Crystal & Space group & Functional & Result \\
\hline
C9H11NOS & P-1 & r2SCAN+rVV10 & electrons per atom (filled shells, C 2p) 2.8; band centre from the valence band top (filled shells, C 2p) -4.89 eV; electrons per atom (filled shells, H 1s) 0.6; band centre from the valence band top (filled shells, H 1s) -5.54 eV; electrons per atom (filled shells, O 2p) 4.0; band centre from the valence band top (filled shells, O 2p) -5.20 eV \\
magnesium titanium oxide Mg2Ti7O15 & P21/m & r2SCAN+U & magnetisation 0.084 T; spin polarisation at Fermi level 100 % \\
calcium tin iodide CaSnI4 & C2/m & r2SCAN+rVV10 & mean electron effective mass 0.46 m_e \\
Y-Al compound Y3Al & Immm & r2SCAN meta-GGA & states at the Fermi level per eV per atom of its element (Y 4d) 0.89; states at the Fermi level per eV per atom of its element (Al 3p) 0.37 \\
MnHClF2 & P21/m & HSE06 hybrid DFT & theoretical band gap 5.8 eV \\
Ca-La compound Ca5La & P4/mmm & r2SCAN meta-GGA & states at the Fermi level 1.10 per eV per atom \\
potassium cobalt manganese chloride KCoMnCl6 & P1 & r2SCAN+U+rVV10 & hole mass (at 15° from [110]) 2.5 m_e; hole mass (at 15° from the normal to the ab plane) 20 m_e \\
monoclinic FePO4 & - & r2SCAN+U & electron mass (along b) 39 m_e; electron mass (at 2° from c) 47 m_e \\